Computed values

crystal  case  functional  remark  result
extra H atom at an interstitial site near the amorphous HfO2/amorphous SiO2 interface  on the a-HfO2 side, 5.5 Å from interface 2, bonds: 1 O at charge +2, 3 Hf at charge -1  TASK  one site in one model; one charge is only metastable; a charge may be bound only by the small cell; the same calculation in HSE06 missed its lab check  +2/+1 trap level above the valence band edge of amorphous HfO2 -1.15 eV
O vacancy near the amorphous HfO2/amorphous Al2O3 interface  at a depth of 1.9 Å in amorphous Al2O3 from interface 2, with 3 Al and 1 Hf nearest neighbors  TASK  one site in one model; a nearby site is lower; a lower state of another sort isn't counted; not converged with the cell's size; a lower structure may be missing; the same calculation in HSE06 missed its lab check  +2/0 trap level above the valence band edge of amorphous HfO2 3.46 eV